{"compound": "tetragonal Ta2Si", "space_group": "I4/mcm", "system": "single additional Ta atom, on a Si site, having kicked out the Si atom", "method": "r2SCAN + defect scattering theory", "remark": "not checked against measurements; less reliable, as a host atom has left its site; spin-orbit coupling would change it", "residual resistivity in the dilute limit (averaged over directions) [μΩ cm per at.%]": 78.8, "residual resistivity in the dilute limit (along a) [μΩ cm per at.%]": 89.8, "residual resistivity in the dilute limit (along c) [μΩ cm per at.%]": 56.9}
{"compound": "alpha-quartz SiO2", "space_group": "P3_221", "system": "tin–phosphorus complex (SnSi–PSi), spin state with total moment 1 μB for defect charge 0 and 0 μB for defect charge -1, metastable form of the defect at charge -1", "method": "r²SCAN", "remark": "this method missed its lab check", "transition level above valence band (0/-1) [eV]": 4.39, "transition level below conduction band (0/-1) [eV]": 2.22}
{"compound": "one Re adatom on free-standing monolayer 1T-PtSe2 with one Pt vacancy", "system": "adsorbed state reached from the upper face, periodic substrate layer of 47 atoms", "method": "r2SCAN+rVV10", "highest filled level relative to the vacuum (on the atom's side) [eV]": -4.87, "lowest empty level relative to the vacuum (on the atom's side) [eV]": -4.51}
{"compound": "normal Ge–Ge bond plus 2 extra H atoms near the interface of GeO2 with Ge(001) (model 2)", "system": "at a depth of 0.0 Å in the Ge from interface 1", "method": "r²SCAN", "remark": "one site in one model; the defect moves or rebonds away from this site; not checked against measurements", "binding energy (positive if bound) relative to 2 separate atoms of interstitial H 8.6 Å into the Ge (Fermi level at the VBM of Ge) [eV]": 2.99, "binding energy (positive if bound) relative to 2 separate atoms of interstitial H 8.6 Å into the Ge (Fermi level at mid-gap of Ge) [eV]": 3.25, "binding energy (positive if bound) relative to 2 separate atoms of interstitial H 8.6 Å into the Ge (Fermi level at the CBM of Ge) [eV]": 3.16}
{"compound": "elementary step SiCl2F* + * → SiClF* + Cl* on Mo5Si3(110) with Si termination", "method": "r2SCAN+rVV10//rev-vdW-DF2", "remark": "the same calculation in rev-vdW-DF2 missed its lab check", "activation barrier from the adsorbed reactant [eV]": 0.33}
{"compound": "GaN with Si3N4 films on its polar faces", "system": "N vacancy (charge +1; 6.0 Å into the GaN from the interface at the N face (000-1) of GaN; nearest its centre are Ga at 2.0 Å, Ga at 2.0 Å and Ga at 2.0 Å) in a stack", "method": "PBEsol on HSE06 geometries", "remark": "atoms' shifts narrowly missed their lab check; one small model of the interface", "initial-state Ga 2p binding-energy shift caused by the defect (mean over 4 atoms 2.0 Å from the defect's centre) [eV]": 0.94, "initial-state N 1s binding-energy shift caused by the defect (mean over 2 atoms 3.1 Å from the defect's centre) [eV]": 0.52, "initial-state N 1s binding-energy shift caused by the defect (mean over 10 atoms 3.2 Å from the defect's centre) [eV]": 0.48, "initial-state Ga 2p binding-energy shift caused by the defect (one atom 3.2 Å from the defect's centre) [eV]": 0.36}
{"compound": "Si-site N complexed with H in the vicinity of the Si(001)–Si4O5N2 interface", "system": "at a depth of 7.3 Å in the Si from interface 1", "method": "r²SCAN", "remark": "one site in one model; shallow levels aren't counted; the passivant doesn't stay bonded at the defect", "stable charge across the gap of Si [e]": 0.00}
{"compound": "ZrHfO4", "space_group": "Pc", "system": "hydrogen–carbon complex (H_{i}–C_{O}), O site, CN = 2 Hf + 2 Zr, ⟨d⟩ = 2.19 Å, M = 1 μB (q = 0) and 0 μB (q = -1), metastable geometry for q = 0", "method": "HSE06", "remark": "one charge is never the lowest (negative U)", "mass-weighted displacement ΔQ between the charge states (0/-1) [amu^½ Å]": 2.72, "largest displacement of an atom between the charge states (0/-1) [Å]": 0.21}
{"compound": "hexagonal NbSi2", "space_group": "P6_222", "system": "gallium diffusing by the vacancy mechanism, substitutional on the Si site, paired with V_Si", "method": "r²SCAN", "Bader charge of Ga (at the transition state) [e]": -0.17, "magnetic moment of Ga (at the transition state) [μB]": 0, "relaxation volume (at the transition state) [Å³]": 2.7, "shortest Ga-Si distance (at the transition state) [Å]": 2.59, "shortest Ga-Nb distance (at the transition state) [Å]": 2.65}
{"compound": "orthorhombic NiSi", "space_group": "Pnma", "system": "iodine in an interstitial position (I_{i}), secondary low-energy I kick-out site at Si, 5 Ni + 4 Si nearest neighbours, ejected Si relocated to an Ni site, distorted Ni sublattice, 0.26 Å off nearest ideal Si site", "method": "RPBE on rescaled r2SCAN geometries", "remark": "not checked against measurements; the lowest interstitial has a host atom off its site, which may take a high barrier to reach; the small cell strains the interstitial, raising its energy", "relative energy (above r2SCAN's most stable site, which has I next to 5 Ni and 3 Si, one Si atom moved from its own site to a site of Ni, host Ni displaced off the lattice sites; without zero-point energy) [eV]": 0.05}
{"compound": "reaction Ru(dmbd)(CO)3(g) + 5/4 CH3OH(g) → Ru(s) + 5/4 dmbd(g) + 3/2 CO2(g) + 5/4 HCHO(g)", "system": "dmbd: 2,3-dimethylbutadiene", "method": "ωB97M(2) with measured sublimation enthalpies", "remark": "the same calculation in ωB97M-V missed its lab check", "reaction enthalpy at 298 K [eV]": 0.96}
{"compound": "triclinic Ge4SeS3", "space_group": "P-1", "system": "bromine substituting for selenium (BrSe), ordered alloy, elemental reference states for all atomic chemical potentials", "method": "HSE06", "remark": "not checked against measurements", "formation energy with Fermi level in mid gap [eV]": 0.41, "most stable charge with Fermi level in mid gap [e]": 1, "formation energy with Fermi level at valence band top (charge +1) [eV]": -0.41, "formation energy with Fermi level at valence band top (charge -1) [eV]": 2.56}
{"compound": "gaseous Cr(CO)4(NH3)⁺", "system": "cation of: amminetetracarbonylchromium", "method": "ωB97M-V//ωB97X-D3(BJ)", "remark": "a ground state's spin is unsure", "ground-state spin multiplicity": 4}
{"compound": "RuAl", "space_group": "Pm-3m", "system": "interstitial N next to a vacancy of Ru", "method": "r²SCAN", "relaxation volume (216-site supercell) [Å³]": 5.6, "distance from the defect atom to the nearest Al atom [Å]": 1.82, "distance from the N defect atom to the center of the vacant site [Å]": 2.16, "Bader charge of the N defect atom [e]": -1.74}
{"compound": "GeSe with an amorphous structure", "system": "reaction Ge-Ge + NH3 → Ge-NH2 + H-Ge of one molecule with one Ge-Ge bond, at one 2.5 Å bond picked for a low transition state and for a low product, with the attacked Ge bonded to 3 Se and 1 Ge, and the leaving Ge to 4 Ge at angles of 82°, 107° and 112° to the bond", "method": "rev-vdW-DF2 on r2SCAN+rVV10 geometries", "remark": "the same calculation in r2SCAN+rVV10 missed its lab check on reaction energies; a learned potential made the glass", "reaction energy (from the free gas and the empty glass, negative if favourable) [eV]": 0.59}
{"compound": "a shorted capacitor of tetragonal (P4mm) PbZr0.5Ti0.5O3 (001) between Au(001) electrodes", "system": "17 cation planes thick, ending in PbO, ordered alloy, fcc Au strained to fit the film, abrupt single-domain model", "method": "r2SCAN+rVV10", "remark": "not checked against measurements", "out-of-plane electric field in the film (negative if it opposes the polarization) [MV/cm]": -3.5}